Computed values

Calculations on Bi2 Ca1 Mg2 (space group P-3m1, trigonal) (-1% strain applied along the [1-100] axis) with r2SCAN0 yield a calculated Eg (direct) of 2.137 eV.
With HSE06@PBE, we obtain for ilmenite-type LiNbO3 (space group R-3, rhombohedral) (at 12 gigapascals) a calculated Eg (direct) of 5.805 eV. Experiment gives LiNbO3 (R3c) at ambient pressure a smallest direct gap of 4.0 eV (single crystal, 298 K, direct transition).